Calculated properties

As1 In2 P1 in P-4m2, at 300 K by r2SCAN+rVV10 -> frequency below which phonons contribute 50% of κ_L 36 cm-1, frequency below which phonons contribute 90% of κ_L 65 cm-1
Cu2 O1 in P21/m, electrons by HSE06 with spin–orbit coupling -> (S²σ/τ)_max at T = 300 K subject to abs(S) ≥ 100 μV/K 2.0 ×10¹⁰ W/(m K² s), (S²σ/τ)_max at T = 600 K subject to abs(S) ≥ 100 μV/K 8.0 ×10¹⁰ W/(m K² s)
Ba1 Mg3 Sn2 in C2/m, electrons by r2SCAN with spin–orbit coupling (remark: The undoped crystal's own electrons and holes change the coefficient by 10 μV/K or more up to 10²¹ per cm³ at 300 K, up to 10²¹ at 600 K and up to 10²¹ at 900 K, and the second set's often at heavier doping and lower temperature too. Those values, of which some even have their sign reversed, hang on the overlap, and on giving electrons and holes the same relaxation time. r2SCAN can close a real gap. HSE06 gives these bands no gap) -> maximum power factor per unit relaxation time (PF/τ) at 300 K 0.0084 ×10¹⁰ W/(m K² s), maximum power factor per unit relaxation time (PF/τ) at 600 K 0.065 ×10¹⁰ W/(m K² s), maximum power factor per unit relaxation time (PF/τ) at 900 K 0.17 ×10¹⁰ W/(m K² s)
Bi1 Pt1 Sc1 in F-43m, holes by r2SCAN with spin–orbit coupling (remark: The undoped crystal's own electrons and holes change the coefficient by 10 μV/K or more up to 10¹⁹ per cm³ at 300 K, up to 10²⁰ at 600 K and up to 10²⁰ at 900 K, and the second set's often at heavier doping and lower temperature too. Those values, of which some even have their sign reversed, hang on the gap, and on giving electrons and holes the same relaxation time. HSE06 gives these bands no gap) -> maximum power factor per unit relaxation time (PF/τ) at 300 K 4.0 ×10¹⁰ W/(m K² s), maximum power factor per unit relaxation time (PF/τ) at 600 K 11 ×10¹⁰ W/(m K² s), maximum power factor per unit relaxation time (PF/τ) at 900 K 24 ×10¹⁰ W/(m K² s)
Ag1 Cr1 Cu1 F6 in C2/c, at 300 K by r2SCAN+U -> phonon thermal conductivity in the a direction inside one 100 nm grain 1.4 W/(m K), lattice contribution to the thermal conductivity along b within one grain of size 100 nm 1.3 W/(m K), κ_L ∥ c (within one 100 nm grain) 0.70 W/(m K)
Ba5 F2 N4 Zr1 in Amm2, electrons by r2SCAN with spin–orbit coupling -> Seebeck coefficient (1e+18 cm⁻³ doping, 900 K) -590 μV/K, Seebeck coefficient (1e+19 cm⁻³ doping, 900 K) -395 μV/K, Seebeck coefficient (1e+20 cm⁻³ doping, 900 K) -207 μV/K, Seebeck coefficient (1e+21 cm⁻³ doping, 900 K) -65 μV/K
Ba1 Mn2 O5 Y1 in P4/nmm by r2SCAN+U (remark: In frozen waves, with the same functional and other k-points, the mode nearest to the one at 52 cm⁻¹ lies at 37, so that frequency is doubtful; In frozen waves, with the same functional and other k-points, the mode nearest to the one at 306 cm⁻¹ lies at 320, so that frequency is doubtful) -> Δa/a (%) per 1% ΔV/V 0.21, Δc/c_0 in percent at a ΔV/V_0 of 1% 0.59
spinel Sn3N4 in Fd-3m by r2SCAN -> ε_∞ 7.25, ε_0 − ε_∞ 8.18, refraction index 2.69, refractive index anisotropy (Δn) 0.000, reflectivity below the band gap 0.210, α_el 14.9 Å³ per formula unit
Bi2 Mg1 Se4 in R-3m by HSE06 with spin–orbit coupling -> undoped electrical conductivity over relaxation time at 300 K 3.6e-05 ×10¹⁸ per Ω m s, undoped electrical conductivity over relaxation time at 600 K 0.015 ×10¹⁸ per Ω m s, undoped electrical conductivity over relaxation time at 900 K 0.14 ×10¹⁸ per Ω m s
Au1 Hf2 in I4/mmm by PBEsol with spin–orbit coupling -> Drude plasma energy 3.7 eV, rms Fermi velocity 0.50 ×10⁶ m/s, N(E_F) for both spins 0.41 per eV per atom, electron-phonon coupling strength 0.38, transport EPC parameter 0.41, energy below which phonons contribute 50% of the transport coupling constant λ_tr 6.1 meV
Ba1 Ga2 S6 Si1 in P1 by r2SCAN (remark: signs depend on the cell's orientation) -> d11 1.2 pC/N, d12 0.8 pC/N, d13 2.0 pC/N, d14 -1.0 pC/N, d15 -22.0 pC/N, d16 6.9 pC/N
O7 Ti2 V2 in P1 by r2SCAN+U -> centroid of the Ti-projected phonon DOS 346 cm-1, centroid of the V-projected phonon DOS 287 cm-1, centroid of the O-projected phonon DOS 426 cm-1
Ba1 Ca1 O8 S2 in P-3m1 by HSE06 -> ε_∞ 2.35, refraction index 1.53, refractive index anisotropy (Δn) 0.015, reflectivity below the band gap 0.044, α_el 14.1 Å³ per formula unit
B6 O18 Sc1 Sr6 Y1 in R-3, at 300 K by r2SCAN -> frequency below which phonons contribute 50% of κ_L 53 cm-1, frequency below which phonons contribute 90% of κ_L 195 cm-1
PbS2 in Pa-3, holes by HSE06 with spin–orbit coupling -> Seebeck coefficient (1e+18 cm⁻³ doping, 600 K) 496 μV/K, Seebeck coefficient (1e+19 cm⁻³ doping, 600 K) 302 μV/K, Seebeck coefficient (1e+20 cm⁻³ doping, 600 K) 139 μV/K
Cr1 O12 W3 in P1 by r2SCAN with spin–orbit coupling -> intrinsic electron or hole concentration at 900 K 7.7e+15 cm⁻³